At the r2SCAN meta-GGA level, CuInGeSe$_{4}$ (I$\bar{4}$) (-2% (001) biaxial strain) shows a lattice parameter a of 5.688 Å, a cell parameter along the c axis of 10.95 Å, a crystal density of 5.314 g/cm^3, a mean NN distance of 2.422 Å, a shortest center-to-vertex distance in the Se coordination polyhedron of 2.388 Å and a maximum distance from Se to its first-shell neighbors of 2.605 Å.
At the DFT (PBEsol) level, Cr$_{6}$CdGe (Pm$\bar{3}$) shows a compression modulus of 210 GPa.
At the MACE-MPA-0 (machine-learned potential) level, SnSb$_{7}$ (R3m) shows a compression modulus of 33 GPa.
According to PET-OMat-S (machine-learned potential), VTaC$_{2}$ (R$\bar{3}$m) (+1.5% axial strain in the [0001] direction) has a mean atomic volume of 10.3 Å^3/atom.
According to EAM (force field), TiCo$_{4}$Al (F$\bar{4}$3m) has a speed of sound (longitudinal, polycrystalline) of 5.772 km s⁻¹, a polycrystalline transverse sound velocity of 3.021 km s⁻¹ and a Debye temperature from elastic constants of 424.9 K.
At the DFT (PBEsol) level, SrScGeH (P3m1) (constrained to the SrAlGeH lattice) shows a calculated min. direct gap of 1.156 eV.
At the MACE-MPA-0 (machine-learned potential) level, NaLiTi2O4 (C2/m) (+1% biaxial strain in the (001) plane) shows a mean atomic volume of 10.4 Å^3/atom.
According to DFT (PBEsol), B$_{6}$AsSb$_{5}$ (Cm) has a formation energy per atom of 0.33 eV per atom.
According to DFT (PBE), HfTaN$_{2}$ (P4/mmm) has a mean atomic volume of 11.2 Å^3/atom.
According to r2SCAN meta-GGA, Au$_{5}$Pb$_{2}$O$_{6}$ (P$\bar{3}$1m) has a density of states N(E) averaged over approximately E$_{F}$ ± 0.4 eV of 0.267 states/eV per atom.
At the SCAN level, rutile vanadium(IV) oxide (+0.5% (001) biaxial strain) (remark: doubtful) shows a density of states N(E) averaged over approximately E$_{F}$ ± 0.2 eV of 0.856 states/eV per atom.
At the PBE+D3(BJ) level, NbMoS$_{2}$Se$_{2}$ (Pm) shows a crystal density of 5.963 g/cm^3, a mean NN distance of 2.462 Å, a lattice parameter a of 5.693 Å, a unit-cell edge length b of 3.286 Å, a cell parameter along the c axis of 12.23 Å and a β (conventional cell) of 90.50 °.